## InP (F-43m, #216), fully relaxed (111)[11-2] shear deformation
r²SCAN results
Cauchy shear stress τ under 42% shear deformation: 4.71 GPa
Cauchy shear stress τ under 45.5% shear deformation: 4.59 GPa

## MgAl2O4 spinel (Fd-3m), Cr on Al's site
r2SCAN with HSE06 band edges results
remark: less sure for a partly filled d or f shell; the host's gap may be too narrow; this method missed its lab check
charge-state transition level (+1/0) referenced to the VBM: 1.87 eV
donor ionization energy (+1/0): 5.31 eV
acceptor ionization energy (0/−1): 6.42 eV
charge-state transition level (0/−1) under the CBM: 0.77 eV

## B in place of one Rh atom 4.0 Å below the Rh(110) surface, B relaxes off the site
r2SCAN+rVV10 on rescaled rev-vdW-DF2 geometries results
remark: the same calculation in rev-vdW-DF2 missed its lab check on pure metals
substitution energy of B for Rh (B referenced to gas-phase BH₃ minus 3/2 H₂, Rh to solid Rh): -0.08 eV
impurity segregation energy, E(this site) − E(same site type 5.2 Å deep): 0.00 eV

## hydroxylated wurtzite ZnO(0001) (5.6 bridging OH/nm²), surface O atom (bonded to H and 2 Zn; accepting an H bond from O; 0.3 Å above the adsorbate-free surface's top heavy atom) beside reacted acetylacetone (enol) (split into C5H7O2 (on Zn) and H (on O)), 0.92 nm⁻² coverage
r2SCAN on r2SCAN+rVV10 geometries results
remark: the slab has an unscreened polarization field; other products may be lower
ground-state partial charge on O from Bader analysis: -1.28 e
final-state partial charge on O from Bader analysis, including the charge of the core hole: -0.84 e

## clean, atomically smooth (210) surface of body-centered cubic molybdenum, (1×1) surface cell
LAK + Boltzmann transport results
remark: the same calculation in r2SCAN missed its lab check
surface diffuseness 1 − p (0 = fully specular): 0.773
Δρ·d per surface, thick-film limit, averaged over current directions: 9.53 μΩ cm nm
(ρ − ρ_bulk)·d per surface of a thick film, current parallel to [001]: 9.35 μΩ cm nm
(ρ − ρ_bulk)·d per surface of a thick film, current parallel to [1-20]: 9.72 μΩ cm nm
fraction of drift momentum lost in electron scattering, 1 - p, before relaxation (0 if specular): 0.700
(ρ − ρ_bulk)·d per surface of a thick film in the fully diffuse limit: 12.34 μΩ cm nm

## WOI(ads) → WI(ads) + O(ads) on the W(110) surface
RPBE//rev-vdW-DF2 results
remark: this method puts whole depositions too far uphill; a pose with a barely broken bond is lower
reaction energy E_rxn, non-interacting separate adsorbates: 0.10 eV

## amorphous In-Ga-Zn-O (In:Ga:Zn = 10:1:1), O atom (bonded to 4 In; 3.44 Å from the defect) at interstitial H (charge -1; as a hydroxyl; nearest metals Zn at 2.5 Å, In at 2.6 Å, In at 2.7 Å, In at 3.4 Å and In at 3.6 Å)
r²SCAN results
remark: not checked against measurements; a learned potential made the glass; it may ionize in a larger cell; metals trap two of the electrons, and in HSE06 such forms are almost never as stable as charge +1; includes a lasting rearrangement of the glass; without the cell's charged background, about 0.2 eV higher per unit of positive charge; with the core hole its sign may differ
initial-state O 1s core-level shift (CLS) from the mean O binding energy in the defect-free film: -0.19 eV
initial-state oxygen 1s core-electron binding energy minus that of the same atom without the defect: 0.01 eV

## HfF₄ on a-SiO₂ with 4.1 F per nm², associative (non-dissociative) adsorption at 0.69 nm⁻²
HSE06-D3//r2SCAN+rVV10 results
remark: not checked against measurements; one small patch, and a learned potential made the glass; the surface is metastable, as it has a lower form
adsorption energy (negative if bound): -0.53 eV

## monoclinic HfO2 (P21/c), Nb on Hf's site, charge -1, spin 1, about C1 symmetry, nucleus: O with 3 Hf at 2.12 to 2.23 Å and 1 Nb at 2.22 Å, 2.22 Å from the atom with the most spin
DD-PBE0 on HSE06 geometries results
isotropic ¹⁷O hyperfine constant A_iso: 0.41 MHz
uniaxial hyperfine constant b of the oxygen-17 nucleus (A∥ = a + 2b): -2.18 MHz
oxygen-17 quadrupole coupling constant (QCC): -0.81 MHz
local spin population from Voronoi analysis: 0.059 electrons

## N_O in a-InGaZnO₄, replacing O that was bonded to Zn at 1.92, 1.95 and 2.22 Å and In at 2.09 Å, Fermi energy at the conduction band edge, with respect to ½N₂ and ½O₂
HSE06 results
remark: a learned potential made the glass; not checked against measurements, and a related check on crystals missed; a single hole may be bound too weakly; one site in one model
defect formation energy E^f[X^q] for q = 0: 4.71 eV

## aqueous cleavage of the Si-F bond of Si(OSiH3)(OH)2-F (a cluster model of fluorinated SiO2) by water, associative reaction in pure water with 3 more waters included explicitly, alternative to the lowest route found
r2SCAN-D4/SMD//B3LYP-D4 results
remark: this method missed its lab check
ΔG‡ at 25 °C (maximum rise in G from the reactants or any prior minimum): 63.1 kJ mol⁻¹

## non-crystalline GeS₂, reaction Ge-S + HF → Ge-F + H-S of one molecule with one Ge-S bond, attack on the Ge of an GeS2 unit at one 2.35 Å bond chosen for a low saddle point, leaving S shared by 2 Ge with a bridging angle of 83°
transition-state theory on r2SCAN+rVV10 results
remark: not checked against measurements; a learned potential made the glass; may be several orders of magnitude too high; the attacked bond doesn't fully break; no tunnelling or back reaction
decadic logarithm of the rate coefficient in s⁻¹ for a molecule in the site neighbouring the bond at 25 °C: 8.9
log10(r/s⁻¹) for the per-bond rate r at 25 °C and an equilibrium gas pressure of 1 bar: 6.6

## the gas-phase dissociative ionization e⁻ + MeCHO → CH2CHO + H⁺ + 2 e⁻, parent molecule: acetaldehyde
r2SCAN-D4//ωB97X-D3(BJ) results
thermochemical threshold at 0 K: 17.42 eV

## a single Ti adatom on Ti(0001) under 1.5% of biaxial compression
RPBE results
remark: the same calculation in r2SCAN+rVV10 missed its lab check on metal adatoms
energy of adsorption from the free atom (negative for stable adsorption): -4.199 eV

## Zn(C₂H₅)₂_ads + IrCl(CO)₃_ads → Zn(C₂H₅)₂Cl_ads + Ir(CO)₃_ads over Ir(111)
r2SCAN+rVV10//rev-vdW-DF2 results
remark: the same calculation in rev-vdW-DF2 missed its lab check; a reactant or product has no intact minimum; further bonds break past the saddle
barrier height from the separately adsorbed reactants: 0.05 eV

## AlN (P6₃mc, #186), ordered Ge-for-Al substitution (1 per 8 Al sites), wurtzite, charge-neutral Al₇GeN₈ supercell, space group P3m1, (10-10)[-12-10] shear, other stress components relaxed
GGA-PBEsol results
Cauchy shear stress τ under 1.4% shear deformation: 0.81 GPa
Cauchy shear stress τ under 3.5% shear deformation: 2.46 GPa
Cauchy shear stress τ under 7% shear deformation: 5.52 GPa
Cauchy shear stress τ under 10.5% shear deformation: 8.50 GPa
Cauchy shear stress τ under 14% shear deformation: 11.1 GPa
Cauchy shear stress τ under 17.5% shear deformation: 13.2 GPa

## gaseous B(NMe3)⁺, cation of: (trimethylamine)boron
ωB97M-V//ωB97X-D3(BJ) results
GS spin multiplicity: 1

## one Sn atom on free-standing monolayer 1H-WSe2 with O in place of one Se of the upper face, where it lands from above, in a periodic sheet of 81 atoms
r2SCAN+rVV10 results
HOMO level, with the atom-side vacuum level as zero: -4.15 eV
E_LUMO − E_vac (atom side): -3.68 eV

## alpha-GeSe (Pnma), Mg on Ge's site
r2SCAN+rVV10 with HSE06 band edges results
remark: a charge may not be stable; the carriers may be the host's own
charge-state transition level (0/−2) referenced to the VBM: 1.34 eV
charge-state transition level (0/−2) under the CBM: 0.01 eV

## amorphous Si3N4 with 4.3 NH2 and 4.3 NH per nm², reaction N-H* + Hf(NMe2)4 → N-Hf(NMe2)3* + HNMe2 (Hf(NMe2)4 = tetrakis(dimethylamido)hafnium) at a full inhibitor layer of acetic acid (bound by AcOH + NH2* → C2H3O2* + NH3; 4.3 per nm²), 1.16 nm² cell
r2SCAN+rVV10 results
remark: one patch of a glass that a learned potential made; the slab has a lower form
TS H···N distance, shorter reacting contact: 1.04 Å
longer active H-N distance in the transition state: 1.89 Å
TS Hf···N distance, shorter reacting contact: 2.28 Å
longer active Hf-N distance in the transition state: 3.38 Å

## zinc-blende AsGa, complex formed by a Ga vacancy and N on the As site, charge -2, spin 1/2, about C1 symmetry, nucleus: As with 3 Ga at 2.44 to 2.47 Å, with the most spin
PBEsol on HSE06 geometries results
remark: the isotropic part lacks core polarization; in a test radical the isotropic part was over 25% off the all-electron value
isotropic part of the ⁷⁵As hyperfine interaction: 299 MHz
axial hyperfine interaction parameter b for ⁷⁵As (where A∥ = a + 2b): 71.3 MHz

## the transition state of the gas-phase ligand exchange Si(CH3)3(N(CH3)2) + SiH2Cl2 → SiCl(CH3)3 + SiH2ClN(CH3)2, singlet path
ωB97X-D3(BJ) results
breaking Si–N bond length: 2.07 Å
bond order (Mayer) of the Si–N bond undergoing cleavage: 0.60
breaking Si–Cl bond length: 2.44 Å
bond order (Mayer) of the Si–Cl bond undergoing cleavage: 0.48
length of the developing silicon–chlorine bond: 2.41 Å
MBO of the forming Si–Cl bond: 0.58

## tetragonal (P42/nmc) HfO2 with Y on 3.12% of the cation sites, Gd on 3.12% of the cation sites and compensating vacancies on 1.56% of the O sites, stress-free, one quasi-random Hf30YGdO63 cell
r2SCAN+rVV10 results
remark: not checked against measurements
direction-averaged optical permittivity: 4.72

## amorphous gallium-zinc oxide (2:1 Ga:Zn), Zn atom (bonded to 4 O; 3.38 Å from the defect) at an O vacancy (charge 0; the missing O was bonded to 3 Ga; nearest metals Ga at 1.4 Å, Ga at 1.6 Å, Ga at 2.3 Å, Ga at 3.4 Å and Zn at 3.4 Å)
r²SCAN results
remark: such values missed their lab check; a learned potential made the glass
⁶⁷Zn NMR quadrupolar coupling parameter C_Q: -15.8 MHz
EFG asymmetry parameter η: 0.64